Compound & Space group & Theory & Remark & Highest phonon wavenumber at q = 0 (without LO–TO splitting) [cm^-1] \\
\hline
O₂₀Sc₃Ta₃Ti₄ & Cmmm & r²SCAN & without LO-TO splitting & 839 \\
K₂PtTe & Cmcm & r²SCAN+rVV10 & without LO-TO splitting & 184 \\
F₆NaSb & P312 & r²SCAN & without LO-TO splitting & 648 \\
AsCs₈F₂₁Hf₄ & P3m1 & r²SCAN & without LO-TO splitting & 579 \\